crystal, case, method, shortest Co–ligand bond distance among the carboxyl O donors [Å], longest bonded Co–O(carboxy) distance [Å], Co–OH distance [Å], shortest cobalt–water bond length [Å], max. cobalt–water bond length r(Co–Ow) [Å]
aqueous [Co(C₃H₂O₄)(OH)(H₂O)₃]⁻ ion, "octahedral, quartet, ligand bound by 2 carboxyl O; ligand, in any protonation state: malonate", B3LYP-D4/C-PCM with no outer waters, 2.048, 2.057, 1.979, 2.168, 2.474